crystal; symmetry; case; theory; result
tetragonal Rb3PtH5; P4/mbm; -; r2SCAN; "mean Bader basin volume (Rb) 28.9 Å³; mean Bader basin volume (Pt) 31.5 Å³; mean Bader basin volume (H) 12.0 Å³"
ZrMnGe2; P4/nmm; -; r2SCAN; "nearest neighbours (Mn–Ge) 2.56 Å; nearest neighbours (Ge–Ge) 2.71 Å; nearest neighbours (Zr–Ge) 2.83 Å"
rhombohedral Na4BaP2; R-3m; -; r²SCAN+rVV10; "electrons per atom (filled shells, Ba 5p) 6.0; band centre from the valence band top (filled shells, Ba 5p) -13.14 eV; electrons per atom (filled shells, P 3p) 4.8; band centre from the valence band top (filled shells, P 3p) -0.88 eV"
monoclinic Hf4Zr2In3N3; C2/c; -; r2SCAN; "states at the Fermi level per eV per atom of its element (Hf 5d) 0.53; states at the Fermi level per eV per atom of its element (Zr 4d) 0.65; states at the Fermi level per eV per atom of its element (In 5s) 0.011; states at the Fermi level per eV per atom of its element (In 5p) 0.17; states at the Fermi level per eV per atom of its element (N 2p) 0.052"
HfPdPtAu; I-4m2; -; r2SCAN; "mean Bader basin volume (Hf) 12.2 Å³; mean Bader basin volume (Pd) 16.3 Å³; mean Bader basin volume (Pt) 19.3 Å³; mean Bader basin volume (Au) 18.5 Å³"
C6Cl10; P21/c; -; r²SCAN+rVV10; formation energy -0.09 eV/atom
trigonal Nb6Mo2Ga; P-3m1; -; r2SCAN; formation energy -0.13 eV/atom
tetragonal Ag2CdSnSe4; I-42m; 119Sn Mössbauer parameters; r²SCAN+rVV10; "isomer shift against CaSnO3 or SnO2 (Sn) 1.68 mm/s; quadrupole splitting (Sn) -0.04 mm/s; field gradient Vzz (Sn) 0.49 ×10²¹ V/m²; field gradient's asymmetry (Sn) 0.00"
monoclinic Ba3Au4Sb4; C2/m; -; HSE06; calculated band gap with spin-orbit coupling 0.00 eV
tetragonal LaZn2Ge; P4/mmm; -; r2SCAN; resistivity times mean free path along worst axis 14.1 ×10⁻¹⁶ Ω m²
afwillite (Ca3Si2O6(OH)2·2H2O); -; -; r2SCAN; bulk modulus 76 GPa
tetragonal Hf2TiIn; P4/mmm; -; r2SCAN; "absorption of a small sphere in water (400 to 700 nm) 12 μm²/μm³; absorption of a small sphere in water (700 to 1350 nm) 4.7 μm²/μm³"